Relaxed structures from a DFT study of the gas-phase insertion RuF5 + SiCl2 → Ru(SiCl2F)F4

They can include metastable forms and fragments. Learned potentials proposed many of the starting structures.

A free molecule (2 Cl, 5 F, 1 Ru and 1 Si atoms, quartet), relaxed in ωB97X-D3(BJ):
9
pbc="F F F"
Ru 0.517 0.86 0.73
F -0.993 1.892 0.906
F -0.037 -0.193 2.139
F 2.057 -0.146 0.579
F 1.085 1.938 -0.646
F 0.013 -2.225 -0.043
Si -0.464 -0.864 -0.656
Cl 0.259 -0.605 -2.492
Cl -2.437 -0.657 -0.517

The reactants' complex (2 Cl, 5 F, 1 Ru and 1 Si atoms, quartet), relaxed in ωB97X-D3(BJ):
9
pbc="F F F"
Ru 0.338 -0.035 0.832
F 1.01 1.665 0.956
F -0.75 0.269 2.255
F 1.672 -0.735 1.804
F -0.44 -1.663 0.554
F -1.101 0.762 -0.39
Cl 1.431 -0.256 -1.199
Si -0.62 0.868 -2.112
Cl -1.541 -0.876 -2.7
